Simulation summary

| Formula | Space group | Theory | Remark | Formation energy from the elements [eV per atom] |
|---|---|---|---|---|
| Ga2TeSe2 | P1 | OFR2 | doubtful: it includes the strain energy of another functional's geometry | -0.52 |
| LaVO4 | I41/a | DFT-HSE06 | - | -3.12 |